Tl₃PbI₅ [#19] was studied in r2SCAN+rVV10, where its Bader partial charge averaged over Tl sites equals 0.61 e, its Bader partial charge averaged over Pb sites equals 1.03 e and its Bader partial charge averaged over I sites equals -0.57 e.
Within DFT-r2SCAN, Pd₉Cu₂In [#123] is found to have a ρ × λ (worst axis) of 13.9 ×10⁻¹⁶ Ω m².